DFT results

When As2Se3 (P-3m1, no. 164) is calculated with r2SCAN+rVV10, the C11 is 112 GPa, the C12 is 30.4 GPa, the C13 is 16.5 GPa, the C33 is 46.5 GPa, the C44 is 11.4 GPa and the C14 is -1.1 GPa.

We ran DFT-r2SCAN on Hf8C2N3 (C2/m, no. 12) and found that its C44 is 102 GPa, its C55 is 116 GPa, its C66 is 105 GPa, its C15 is 12.3 GPa, its C25 is 7.0 GPa and its C35 is -0.4 GPa.